amorphous SiN1.333, N vacancy (V_{N}), mean of the individual site values by HSE06 hybrid DFT (remark: this method failed its lab check in oxides; a learned potential made the glass; only 3 of 12 sites gave a value) → effective on-site correlation energy U at charge +1 1.99 eV
W-Cr-Ru-Pt compound WCrRuPt (Pmmm, No. 47) by r2SCAN + spin-orbit coupling → MAE per unit volume 0.29 MJ/m³, E_MCA 0.10 meV per magnetic atom
Mn-Ni-Pd compound MnNiPd2 (I4/mmm, No. 139) by r2SCAN + spin-orbit coupling → Mn orbital moment for magnetization along [110] 0.016 μB, μ_orb of Mn (spins ∥ c) 0.014 μB
bismuth indium selenide Bi2In2Se5 (P-3m1, No. 164), electron transport by r2SCAN + spin-orbit coupling (remark: The undoped crystal's own electrons and holes change the coefficient by 10 μV/K or more up to 10²¹ per cm³ at 300 K, up to 10²¹ at 600 K and up to 10²¹ at 900 K, and the second set's often at heavier doping and lower temperature too. Those values, of which some even have their sign reversed, hang on the overlap, and on giving electrons and holes the same relaxation time. r2SCAN can close a real gap. HSE06 gives these bands no gap) → thermopower at 900 K for a doping level of 1e+18 cm⁻³ -3 μV/K, thermopower at 900 K for a doping level of 1e+20 cm⁻³ -7 μV/K
Zr2FeCu (Fm-3m) by r2SCAN meta-GGA → T_Curie 455 K, mean-field critical temperature 560 K, asymptotic Curie temperature 560 K
amorphous Si2N2O, N vacancy (V_{N}), mean of the individual site values by HSE06 hybrid DFT (remark: this method missed its lab check in oxides; a learned potential made the glass) → E_C − E_t, vertical transition +1 → 0 0.43 eV, E_C − E_t, vertical transition 0 → -1 0.32 eV
Ba2Cr7O14 (R-3m) by HSE06 hybrid DFT → computed band gap E_g 0.6 eV
barium metaantimonate (P-31m, No. 162), Mo at the Sb position (Mo_{Sb}) by r2SCAN with HSE06 band edges → unpaired-spin count for q = -1 2